Task: estimate the ωB97M-V/SMD//B3LYP-D4 result for H$_{3}$O⁺-assisted hydrolysis of Ge(OH)$_{3}$–SiH$_{3}$ (a cluster mimicking SiGe) at the Ge–Si bond in water (3 further explicit waters, etchant at 1 mol/L, dissociative path) (remark: this method missed its lab check; no saddle was found, so a constrained structure stands in for it; probably too high, as the hydronium must stay beside the bond).
Answer: Gibbs energy of the second transition state relative to the separated reactants (Ge-O forms and H transfer, 25 °C) 179.1 kJ/mol